compound & symmetry & case & functional & remark & result \\
\hline
the reaction MoHCp(CO)3* + H* → MoCp(CO)3* + H2* on Mo(110) precovered with 11.4 H per nm² & - & 1.75 nm² cell & harmonic transition-state theory on RPBE//rev-vdW-DF2 & it may split as it lands; the barrier may be far too high, as the path may not begin at the reactant's lowest pose; only an estimate, as no saddle converged; may be too fast, as any rise to the separated fragments isn't counted & log10 of the forward rate constant in s⁻¹ at 200 °C, per site at unit coverages 3.7; log10 of the forward rate constant in s⁻¹ at 300 °C, per site at unit coverages 5.2; log10 of the forward rate constant in s⁻¹ at 400 °C, per site at unit coverages 6.2 \\
reaction Pt(MeCp)(CH3)3(g) + 41/2 O3(g) → Pt(s) + 9 CO2(g) + 11/2 H2(g) + 41/2 O2(g) + 5/2 H2O(g) & - & - & ωB97M(2) with measured sublimation enthalpies & the same calculation in ωB97M-V missed its lab check & ΔH$_r$ at 298 K -81.92 eV \\
clean GaAs(110) surface & - & reaction AsH3(g) → AsH2* + H* (dissociative adsorption; AsH2 goes to the Ga atom and H to the P atom) at two bonded surface atoms (bare Ga and bare P), 1.35 nm² slab cell & RPBE//r²SCAN+rVV10 & not checked against measurements & E$_{ads}$ before reaction (negative = bound) -0.05 eV; reaction energy ΔE, separated reactants → product 0.80 eV; ΔE$_{rxn}$ from the separated reactants to the product, at the most favourable site found -0.51 eV \\
Mo$_3$Al & #223 & vacancy-mediated migration of sodium, substitutional on the Mo site, paired with V_Mo & optB86b-vdW on r²SCAN geometries & the same calculation in r2SCAN missed its lab check; an upper bound & diffusion activation energy at constant vacancy concentration 2.40 eV \\
MgO & Fm-3m & Na on Mg's site next to Na on Mg's site, in its lowest form at each charge & DD-r²SCAN & the supercell may bias an open shell's anisotropy; not checked against measurements & algebraically smallest eigenvalue of P$_{ij}$, the elastic dipole tensor, in the 0 charge state (positive if the crystal expands) 8.1 eV; second-largest principal component of the elastic dipole tensor for charge state 0 (positive if the defect expands the lattice) 14.4 eV; highest principal component of the elastic dipole tensor, P$_{max}$ (charge state 0, positive for expansion of the host) 16.3 eV \\
O interstitial at the 61.9° Σ17 (1 $\bar{5}$ 5)/($\bar{7}$ $\bar{1}$ 1) asymmetric GB of CaF2-type CoSi$_2$ & - & stability rank 55 (of 77 sites, from the most stable down) by ML interatomic potential, 0.99 solute atoms per nm² of area & PBEsol & not checked against measurements; may depend on the cell's size & segregation energy relative to the most stable site in bulk CoSi$_2$ (negative if bound) 0.41 eV \\
amorphous HfO2 with 6.7 F per nm² & - & band of the Hf-F stretch of F bonded to two Hf (3 modes per cell), 1.2 nm² cell & rev-vdW-DF2 & such values missed their lab check in r2SCAN+rVV10; one small patch, and a learned potential made the glass; less sure, as it couples to atoms that were held & intensity-weighted ⟨ν̃_harm⟩ 457 1/cm \\
In-Ga-Zn oxide (amorphous, 1:2:1 metal atomic ratio) & - & O atom (bonded to 1 In, 1 Ga and 1 Zn; 3.92 Å from the defect) at an O vacancy with one H 3.9 Å away (charge -1; as H on metal; the missing O was bonded to 1 In and 2 Ga; the metals nearest to the vacant site are In at 1.4 Å, Ga at 1.7 Å, Zn at 2.2 Å, Ga at 2.8 Å and Zn at 3.6 Å) & LAK on r²SCAN geometries & such values missed their lab check; a learned potential made the glass; metals trap two of the electrons, and in HSE06 such forms are almost never as stable as charge +1; the sign means little, as η is near 1 & oxygen-17 quadrupolar coupling C_Q -3.20 MHz \\
cadmium selenide & #186 & Na interstitial at the (0001) I2 stacking fault, net charge +1 e & r²SCAN (VASP) & not checked against measurements; uncertain by about 0.01 eV from the potential step across the fault & minimum segregation energy over sites in the planar fault, for the side of the polar fault on which the defect has the lower energy, negative if bound to the fault 0.264 eV; dopant segregation energy at the most favorable site near the fault, taken from the side of the polar fault with the lower dopant energy, negative values meaning segregation is favored 0.005 eV \\
In-Ga-Zn oxide (amorphous, 2:1:3 metal atomic ratio) & - & Zn atom (bonded to 4 O; 3.35 Å from the defect) at an O vacancy holding two H (charge +2; as one H on metal and a hydroxyl; the missing O was bonded to 4 In; nearest metals In at 2.2 Å, In at 2.2 Å, In at 2.5 Å, Zn at 3.0 Å and In at 3.1 Å) & LAK on r²SCAN geometries & such values missed their lab check; a learned potential made the glass; includes a lasting rearrangement of the glass & ⁶⁷Zn quadrupolar coupling constant C_Q 20.8 MHz \\
a-InGaZnO$_4$ (cooling rate 3 K/ps) & - & In atom (neighbours O at 2.04, 2.07, 2.10, 2.24, 2.30 and 2.62 Å; nearest metal Ga at 2.95 Å; 3.1 Å from the defect) at interstitial H (charge +1; as a hydroxyl; nearest metals Ga at 2.5 Å, In at 2.7 Å, Ga at 2.9 Å, In at 3.1 Å and Zn at 3.1 Å) & HSE06 ΔSCF on r²SCAN geometries & not checked against measurements; a learned potential made the glass; without the cell's charged background, about 0.2 eV higher per unit of positive charge & In 3d BE shift vs. mean In BE of the defect-free film 0.11 eV \\
bare anatase TiO2(101) & - & O atom (bonded to N) of intact adsorbed N2O, coverage 0.86 per nm² & r²SCAN ΔSCF on r²SCAN+rVV10 geometries & less sure, as electrons probably drifted into a level that the hole pulls down & binding energy E$_b$ of the oxygen 1s level with respect to the vacuum level of the surface without adsorbates (calibrated to one measured line) 540.81 eV; binding energy offset of the oxygen 1s photoemission peak from the substrate's own peak 5.22 eV; O 1s XPS shift due to final-state effects, measured from the substrate's own peak 2.28 eV \\
rutile germania & #136 & In$_{Ge}$ & DD-RSH-CAM & - & closest indium–oxygen distance, charge state +1 2.00 angstrom; off-centre displacement of the In atom at charge +1 0.20 angstrom \\
reaction CHCHC* → CHC* + CH* on Ni-terminated δ-Ni2Si(100) (axes b < a < c) precovered with 15.3 Si per nm² & - & simulation cell of 1.05 nm² in the surface plane & optB88-vdW//rev-vdW-DF2 & not checked against measurements & energy of reaction with all species adsorbed separately -0.24 eV \\
monolayer of WS2 & - & one impact of a neutral 15 eV Ar atom, incident along the normal, aimed at a point 0.1 Å from the middle of the widest gap between the top atoms, on a line that passes 1.73 Å from S at the top and 1.87 Å from S at the top, slab at 0 K & r²SCAN molecular dynamics & not checked against measurements; one trajectory, not a mean & number of ruptured substrate bonds in the final configuration 0.00 \\
interfacial Ag in the Mo(110)/SiO$_2$(0001) coincidence interface (crystalline SiO$_2$, α-quartz structure, O-terminated) & - & one solute per 1.19 nm² of interface, lattice-matched at 17:6 surface cells with a 4.7° twist, mismatch strain of -0.9% and -4.3% taken up by SiO$_2$ & PBEsol & the same calculation in r2SCAN missed its lab check; an idealized interface, with no sites tried inside the SiO2; the partner has distorted; the conductor would break within itself first; the fracture surfaces are metastable; the bare oxygen-rich face may have a lower form & change in ideal work of separation per segregant atom, Rice-Wang thermodynamic model, segregant on the Mo fracture surface (negative if embrittling) -1.40 eV \\